According to RPA+rSE@PBEsol//r2SCAN+rVV10, SiCl4 adsorbed on α-cristobalite SiO2(101) with 4.9 Cl per nm² (coverage 0.61 per nm², intact) (remark: not checked against measurements) has a binding energy to the surface (negative if bound) of -0.33 eV.
According to ωB97M-V//r2SCAN+rVV10, TiCl4 on clean α-Al2O3(1-102) (associative (non-dissociative) adsorption at 0.82 nm⁻²) (remark: not checked against measurements) has a binding energy to the surface (negative if bound) of -3.10 eV.
At the r2SCAN+rVV10 level, hydroxylated monoclinic ZrO2(-111) (4.5 bridging OH per nm²) with adsorbed Co(CO)3(NO) (associative (non-dissociative) adsorption at 0.75 nm⁻²) (remark: not checked against measurements) shows a binding energy to the surface (negative if bound) of -0.64 eV.
According to r2SCAN+rVV10//rev-vdW-DF2, SiF2 on the Si-terminated IrSi(011) surface (axes b < a < c) (remark: the same calculation in rev-vdW-DF2 missed its lab check) has a ΔE_ads (negative for stable adsorption) of -3.43 eV and a reaction energy to form it from the gases HF, SiH4 and H2 of -4.29 eV.
At the rev-vdW-DF2 level, atomic Cl adsorbed on Mo/N-terminated β-Mo2N(001) (remark: this method missed its lab check) shows a ΔE_ads (negative for stable adsorption) of -4.24 eV and a formation energy w.r.t. HCl(g) + H2(g) of -1.96 eV.
According to rev-vdW-DF2, PH3 adsorbed on Ir(111) (remark: this method missed its lab check; some starts fell apart, so it may be short-lived) has a ΔE_ads (negative for stable adsorption) of -1.91 eV.
At the r2SCAN+rVV10//rev-vdW-DF2 level, MoO2Cl adsorbed on Mo(110) precovered with 8.0 O per nm² (1.12 nm² cell) (remark: the same calculation in rev-vdW-DF2 missed its lab check on clean surfaces; the layer rearranges into a higher form than its reference, and a lower one may exist) shows a ΔE_ads (negative for stable adsorption) of -4.53 eV.
According to RPBE//rev-vdW-DF2, Ru(PhEt)(chd) adsorbed on Ru(0001) (PhEt: ethylbenzene, chd: 1,3-cyclohexadiene) (remark: the same calculation in rev-vdW-DF2 missed its lab check) has a ΔE_ads (negative for stable adsorption) of 0.39 eV and an energy of formation from Ru(s), CH4(g) and H2(g) of 17.26 eV.
According to r2SCAN+rVV10, MeOH adsorbed on Si(111), with one Cl on each top Si atom (associative (non-dissociative) adsorption at 0.87 nm⁻²) (remark: not checked against measurements) has a binding energy to the surface (negative if bound) of -0.22 eV.
According to rev-vdW-DF2//r2SCAN+rVV10, EtNH2 adsorbed on hydroxylated anatase TiO2(001), with 4.7 terminal OH per nm² (coverage 0.78 per nm², intact) (remark: not checked against measurements; the real surface's reconstruction is left out; at best metastable, as a reacted form is lower in r2SCAN+rVV10) has a binding energy to the surface (negative if bound) of -0.98 eV.
According to ωB97M-V//r2SCAN+rVV10, SiH3(NEt2) adsorbed on fluorinated monoclinic HfO2(-111), with 18.3 F per nm² (associative (non-dissociative) adsorption at 0.76 nm⁻²) (remark: not checked against measurements; the surface is metastable, as it has a lower form; a bond of the surface opens) has a binding energy to the surface (negative if bound) of -0.85 eV.
According to RPBE-D3//r2SCAN+rVV10, SiH2(NHtBu)2 adsorbed on a free monolayer of h-BN (coverage 0.74 per nm², intact) (remark: not checked against measurements) has a binding energy to the surface (negative if bound) of -0.62 eV.
At the RPA@PBEsol//r2SCAN+rVV10 level, HCl adsorbed on β-Si3N4(0001) carrying 6.0 Cl atoms and 6.0 NH groups per square nanometre (associative (non-dissociative) adsorption at 0.67 nm⁻²) (remark: not checked against measurements) shows a binding energy to the surface (negative if bound) of -0.11 eV.
According to rev-vdW-DF2, SiCl3F adsorbed on Si-terminated t-MoSi2(112) (remark: this method missed its lab check) has a ΔE_ads (negative for stable adsorption) of -0.39 eV and a formation energy relative to HF(g), SiH4(g), HCl(g) and H2(g) of -4.02 eV.
According to r2SCAN+rVV10, MoO2Cl2 adsorbed on TiN(111), with a full layer of O in the places of the next N (coverage 1.08 per nm², intact) (remark: not checked against measurements; an idealized termination; a bond of the surface opens) has a binding energy to the surface (negative if bound) of -1.21 eV.
According to vdW-DF2, acetic acid adsorbed on bare Cu(111) (coverage 1.14 per nm², intact) (remark: the same calculation in r2SCAN+rVV10 missed its lab check) has a binding energy to the surface (negative if bound) of -0.34 eV.
At the optB88-vdW//rev-vdW-DF2 level, the Al(N(CH3)2)2F surface species on the (Al,Ir)-terminated IrAl(110) facet (remark: the same calculation in rev-vdW-DF2 missed its lab check) shows a ΔE_ads (negative for stable adsorption) of -3.14 eV and a reaction energy of formation from solid aluminum and the gases CH4, NH3, HF and H2 of -1.51 eV.
At the RPBE-D3//r2SCAN+rVV10 level, tBuNH2 adsorbed on Si0.5Ge0.5(100)-(2×1), with one H on each dimer atom (associative (non-dissociative) adsorption at 0.82 nm⁻²) (remark: not checked against measurements; one random arrangement of the alloy) shows a binding energy to the surface (negative if bound) of -0.33 eV.
At the HSE06-D3//r2SCAN+rVV10 level, SiCl4 adsorbed on hydroxylated hexagonal La2O3(0001) with 10.0 OH per nm² (associative (non-dissociative) adsorption at 0.83 nm⁻²) (remark: not checked against measurements; one of several forms of this termination; the surface is metastable, as it has a lower form; at best metastable, as a reacted form is lower in r2SCAN+rVV10; a bond of the surface opens) shows a binding energy to the surface (negative if bound) of -2.87 eV.
At the rev-vdW-DF2//r2SCAN+rVV10 level, GaMe3 adsorbed on bare GaN(10-10) (coverage 1.01 per nm², intact) (remark: not checked against measurements; at best metastable, as a reacted form is lower in r2SCAN+rVV10) shows a binding energy to the surface (negative if bound) of -1.36 eV.
At the optB88-vdW//rev-vdW-DF2 level, Al(C2H5)F2* on Al-terminated RuAl(100) (remark: the same calculation in rev-vdW-DF2 missed its lab check) shows a ΔE_ads (negative for stable adsorption) of -2.58 eV and a reaction energy to form it from solid aluminum and gaseous CH4, HF and H2 of -4.13 eV.
According to HSE06-D3//r2SCAN+rVV10, MoF6 adsorbed on hydroxylated bixbyite Y2O3(111) with 3.1 × 10¹⁴ bridging OH per cm² (associative (non-dissociative) adsorption at 0.52 nm⁻²) (remark: not checked against measurements; a bond of the surface opens) has a binding energy to the surface (negative if bound) of -4.03 eV.
At the CCSD(T)-corrected RPA+rSE//r2SCAN+rVV10 level, H2S on the (100)-(2×1) face of diamond with one H per dimer atom (associative (non-dissociative) adsorption at 0.99 nm⁻²) (remark: not checked against measurements) shows a binding energy to the surface (negative if bound) of -0.15 eV.
At the RPBE//rev-vdW-DF2 level, cyclo[C(CH2CH3)(SiH3)CHCHCHCH] adsorbed on Ni/Si-terminated NiSi(010) (axes b < a < c) (remark: the same calculation in rev-vdW-DF2 missed its lab check) shows a ΔE_ads (negative for stable adsorption) of -0.92 eV and a reaction energy to form it from the gases CH4, SiH4 and H2 of 7.41 eV.